First-principles data

## Mg4VO5 (C2/m), temperature: 300, mass of: V, mass: 24.3
Boltzmann equation in r²SCAN+U, with V's mass set to 24.3 results
remark: without scattering by spins
average lattice thermal conductivity at 300 K (BTE, r2SCAN+U) with the atomic mass of one element changed: 34.46 W/m·K
phonon thermal conductivity κph in the best heat-conducting direction at 300 K with the mass of one atomic species altered (Boltzmann transport, r2SCAN with a Hubbard U correction): 39.76 W/m·K
lowest directional κL at 300 K (r2SCAN+U, phonon BTE, one element's mass altered): 28.50 W/m·K
max/min anisotropy of κ_lat at 300 K from the r2SCAN+U phonon BTE with mass substitution on one element: 1.39
mean lattice thermal conductivity κl at 300 K with all elements monoisotopic and one assigned a different mass (Boltzmann transport, r2SCAN with a Hubbard U): 37.57 W/m·K
lattice thermal conductivity along the a axis at 300 K from the Boltzmann transport equation using r²SCAN+U, with the mass of one element altered: 34.24 W/m·K